Calculated properties

* amorphous Hf<sub>0.5</sub>Zr<sub>0.5</sub>O<sub>2</sub> on an amorphous SiO<sub>2</sub> substrate, O vacancy (charge +2; 0.3 Å into the amorphous Hf0.5Zr0.5O2 from the interface; nearest its centre are O at 1.5 Å, Zr at 2.0 Å and Si at 2.1 Å) in a stack: PBEsol on HSE06 geometries (remark: atoms' shifts narrowly missed their lab check; one small model of the interface; includes a wider rearrangement of the stack; atoms move off their sites) initial-state O 1s binding energy shift due to the defect, for a single atom 1.5 Å from the defect centre 2.88 eV, initial-state Zr 3d binding energy shift due to the defect, for a single atom 2.0 Å from the defect centre 1.08 eV, initial-state Si 2p binding energy shift due to the defect, for a single atom 2.1 Å from the defect centre 1.63 eV, initial-state O 1s binding energy shift due to the defect, for a single atom 2.4 Å from the defect centre 0.90 eV, initial-state O 1s binding energy shift due to the defect, for a single atom 2.6 Å from the defect centre 0.95 eV, initial-state O 1s binding energy shift due to the defect, for a single atom 2.7 Å from the defect centre 1.02 eV
* monoclinic ZrO2 [P21/c], Hf on Zr's site next to Ti on Zr's site, charge -1, spin 1/2, about C1 symmetry, nucleus: O with 2 Zr at 2.01 to 2.12 Å and 1 Ti at 2.05 Å, 2.05 Å from the atom with the most spin: DD-PBE0 on HSE06 geometries isotropic ¹⁷O hyperfine constant A<sub>iso</sub> 4.33 MHz, ¹⁷O anisotropic HFCC A<sub>aniso</sub> (A∥ = A<sub>iso</sub> + 2A_aniso) -1.89 MHz, ¹⁷O quadrupole coupling constant 0.78 MHz, Voronoi spin population of the atom 0.016 electrons
* free-standing HfO<sub>2</sub> slab (parent phase: monoclinic P21/c, orientation: (-111), cation layers: 6), with 2 H2O taken up on each face, doped with 1 Al for Hf and 1 interstitial H per 44 Å² cell, dopants in the second cation layer: PBEsol on r2SCAN+rVV10 geometries (remark: not checked against measurements) solution energy (corundum and H<sub>2</sub>O consumed, monoclinic HfO<sub>2</sub> formed) 0.896 eV per Al
* Al3Sc [Pm-3m], L12 structure, in tension along [211], other stresses relaxed: r2SCAN (remark: past the first instability in r2SCAN) frequency of the softest non-translational phonon mode in a small supercell under 17.5% tensile strain (negative values denote imaginary modes) -1.49 THz, frequency of the softest non-translational phonon mode in a small supercell under 20% tensile strain (negative values denote imaginary modes) -2.09 THz